Computed values

crystal; functional; remark; ΔEf [eV/atom]
Si₀.₆₉Y₀.₃₁O₁.₃₈₈N₀.₃₀₅ glass; DFT-r2SCAN; a learned potential made the glass; -2.801
Si₅As₁₈Te₁₃.₁Se₆₃.₉ glass (at.%); r2SCAN+D3; a learned potential made the glass; -0.041
amorphous Si40Al30Sc17La13 oxide; DFT-r2SCAN; a learned potential made the glass; -3.221
Sb₂₁Te₅₄.₅Se₂₄.₅ glass (at.%); r2SCAN+D3; a learned potential made the glass; -0.008
(SiO₂)₀.₈₄₄(Y₂O₃)₀.₁₅₆ glass; DFT-r2SCAN; a learned potential made the glass; -3.130
Si₀.₆₉Ta₀.₃₁O₁.₉₆₇N₀.₁₂₆ glass; DFT-r2SCAN; a learned potential made the glass; -2.767
amorphous Si90Sc10 oxide; DFT-r2SCAN; a learned potential made the glass; -2.967
Si₁₈S₈₂ glass (at.%); r2SCAN+D3; a learned potential made the glass; -0.312
(Al₂O₃)₀.₄₃(Sc₂O₃)₀.₂₂₃(MgO)₀.₃₄₇ glass; DFT-r2SCAN; a learned potential made the glass; -3.224
(SiO₂)₀.₉₀₇(Ta₂O₅)₀.₀₄₉(Y₂O₃)₀.₀₄₄ glass; DFT-r2SCAN; a learned potential made the glass; -2.969
Al₀.₄₇Si₀.₄Sr₀.₁₃O₁.₂₃N₀.₂₇ glass; DFT-r2SCAN; a learned potential made the glass; -2.708
amorphous Ga11As9S80; r2SCAN+D3; a learned potential made the glass; -0.127